{"compound": "amorphous HfO2 with 6.7 OH per nm²", "system": "reaction O-H* + HfCl4 → O-HfCl3* + HCl at a full inhibitor layer of hexafluoroacetylacetone (enol) (bound by Hhfac + OH* → C5HO2F6* + H2O; 2.5 per nm²), 1.19 nm² cell", "method": "rev-vdW-DF2//r2SCAN+rVV10", "remark": "not checked against measurements; one patch of a glass that a learned potential made; other bonds change too", "reaction energy (from the separated reactants to the separated products) [eV]": -0.19}
{"compound": "cobaltocene-exposed amorphous SiO2 (4.1 OH·nm⁻²) carrying O-Co(C5H5)* from reaction with O-H*, with CpH released", "system": "reaction Co(C5H5)* + H2 → CoH* + CpH, 1.45 nm² cell, gas at 10 Pa", "method": "transition-state theory on optB88-vdW//r2SCAN+rVV10", "remark": "not checked against measurements; one patch of a glass that a learned potential made; the precursor's own reaction is doubtful; the slab has a lower form", "Arrhenius activation energy of desorption of the gaseous product (250 °C) [eV]": 2.38, "log10 of the rate constant of desorption of the gaseous product in s⁻¹ (250 °C)": -4.3}
{"compound": "NH-functionalized TiN(111) with all sites of the next N plane taken by NH", "system": "tetrakis(tert-butoxo)hafnium adsorbed, 1.47 nm² cell, gas at 10 Pa", "method": "transition-state theory on r2SCAN+rVV10", "remark": "not checked against measurements", "log10 of the equilibrium fractional coverage by the intact molecule, ignoring reactions (250 °C)": -6.6}
{"compound": "clean Ru(0001)", "system": "tetrakis(dimethylamido)hafnium adsorbed on a full inhibitor layer of phenol (bound by phenol → C6H5O* + ½ H2; 2.5 per nm²), 1.57 nm² cell", "method": "optB88-vdW//r2SCAN+rVV10", "remark": "not checked against measurements", "molecular adsorption energy (negative if bound) [eV]": -1.03}
{"compound": "clean W(110)", "system": "reaction Y(MeCp)3 → C18H20Y* + H* (by C-H scission; Y(MeCp)3 = tris(methylcyclopentadienyl)yttrium), 1.13 nm² cell", "method": "optB88-vdW//r2SCAN+rVV10", "remark": "r2SCAN+rVV10 missed its lab check on barriers; crowded by its periodic images", "transition-state energy (relative to the separated reactants) [eV]": -2.97}
{"compound": "clean Mo(110)", "system": "reaction [C5H13O2Si]* + Mo(NtBu)2(NMe2)2 → NMe2* + [C5H13O2Si]Mo(NtBu)2(NMe2)* (Mo(NtBu)2(NMe2)2 = bis(tert-butylimido)bis(dimethylamido)molybdenum) at a full inhibitor layer of trimethoxy(propyl)silane (bound by Si(nPr)(OMe)3 → SiC5H13O2* + CH2O* + ½ H2; 2.0 per nm²), 1.54 nm² cell, gas at 10 Pa", "method": "transition-state theory on r2SCAN+rVV10", "remark": "not checked against measurements; from a constrained structure, not a true saddle; with estimated vibrations", "log10 of the prefactor of the reaction from the adsorbed state in s⁻¹ (250 °C)": 9.5}
{"compound": "bare amorphous Al2O3", "system": "reaction HfCl4 → HfCl3* + Cl* at a full inhibitor layer of aniline (bound by aniline → C6H6N* + H*; 2.7 per nm²), 1.11 nm² cell", "method": "r2SCAN+rVV10", "remark": "not checked against measurements; one patch of a glass that a learned potential made", "transition-state energy (relative to the separated reactants) [eV]": 0.62, "activation barrier (from the adsorbed state) [eV]": 1.86, "shift of the transition-state energy by the inhibitor (inhibited less uninhibited surface, each at its best site) [eV]": 3.23}
{"compound": "native oxide of molybdenum, modeled as amorphous MoO3 with 4.1 OH per nm²", "system": "reaction [C5H5N]* + Ru(tmm)(CO)3 → [C5H5N]Ru(tmm)(CO)2* + CO (Ru(tmm)(CO)3 = tricarbonyl(trimethylenemethane)ruthenium) at a full inhibitor layer of pyridine (bound by pyridine → C5H4N* + H*; 2.0 per nm²), 1.46 nm² cell", "method": "optB88-vdW//r2SCAN+rVV10", "remark": "not checked against measurements; one patch of a glass that a learned potential made", "reaction energy (from the separated reactants to the separated products) [eV]": 1.21}